First-principles data

formula; symmetry; case; functional; remark; magnetization M [Bohr magnetons per atom]
Tl2ReCl2Br4(110); C2/m, monoclinic; 23.0 Å thick layer; r2SCAN+rVV10; not the ground state; 0.33